Simulation summary

1. am-InGaZnO4, O atom (of a hydroxyl; neighbours Ga at 1.89 Å (which has 5 O), In at 2.08 Å (5 O); H at 1.013 Å; 1.01 Å from the defect) at interstitial H (charge +1; as a hydroxyl; nearest metals Ga at 2.5 Å, In at 2.6 Å, In at 2.7 Å, In at 2.9 Å and Ga at 2.9 Å): r2SCAN with half a core hole (remark: such values missed their lab check; a learned potential made the glass; includes a lasting rearrangement of the glass) shift of the onset of the O K-edge absorption (relative to the same atom without the defect) 1.49 eV, shift of the centroid of the O K-edge absorption (relative to the same atom without the defect) 1.63 eV